compound	symmetry	system	theory	result
ZnSc2Se4	Fd-3m	at 600 K	r2SCAN meta-GGA	lattice thermal conductivity 3.2 W/(m K); isotopically pure lattice thermal conductivity 3.2 W/(m K); lattice thermal conductivity in 100 nm grains 2.1 W/(m K); lattice thermal diffusivity 1.9 mm²/s; isochoric heat capacity 1.72 MJ/(m³ K); heat capacity weighted anharmonic linewidth percent of frequency 3.3
C$_{2}$N$_{4}$OY$_{2}$	C2/c	600 K	r2SCAN meta-GGA	lattice thermal conductivity (a) 2.2 W/(m K); lattice thermal conductivity (b) 2.3 W/(m K); lattice thermal conductivity (c) 2.8 W/(m K)
AuCsTe	Pmma	300 K	r²SCAN+rVV10	lattice thermal conductivity (a) 0.64 W/(m K); lattice thermal conductivity (b) 0.31 W/(m K); lattice thermal conductivity (c) 0.39 W/(m K)
Sr3V(BO3)3	R-3	at 300 K	r²SCAN+U	lattice thermal conductivity (a) 1.9 W/(m K); lattice thermal conductivity (b) 1.9 W/(m K); lattice thermal conductivity (c) 2.9 W/(m K)
IrO$_{6}$Sc$_{2}$	P4$_{2}$/mnm	600 K	r2SCAN meta-GGA	lattice thermal conductivity 6.2 W/(m K); isotopically pure lattice thermal conductivity 6.2 W/(m K); lattice thermal conductivity in 100 nm grains 4.5 W/(m K); lattice thermal diffusivity 1.9 mm²/s; isochoric heat capacity 3.28 MJ/(m³ K); heat capacity weighted anharmonic linewidth percent of frequency 3.8
O$_{11}$P$_{3}$RuSi	R$\bar{3}$c	300 K	r2SCAN meta-GGA	lattice thermal conductivity 4.9 W/(m K); isotopically pure lattice thermal conductivity 4.9 W/(m K); lattice thermal conductivity in 100 nm grains 3.3 W/(m K); lattice thermal diffusivity 2.4 mm²/s; isochoric heat capacity 2.08 MJ/(m³ K); heat capacity weighted anharmonic linewidth percent of frequency 1.4
GaKNa$_{2}$O$_{3}$	Pnma	300 K	r2SCAN meta-GGA	lattice thermal conductivity (a) 1.6 W/(m K); lattice thermal conductivity (b) 2.3 W/(m K); lattice thermal conductivity (c) 1.4 W/(m K)
Al$_{3}$Ca$_{3}$N$_{5}$	P$\bar{1}$	300 K	r2SCAN meta-GGA	lattice thermal conductivity (a) 6.0 W/(m K); lattice thermal conductivity (b) 4.8 W/(m K); lattice thermal conductivity (c) 5.6 W/(m K)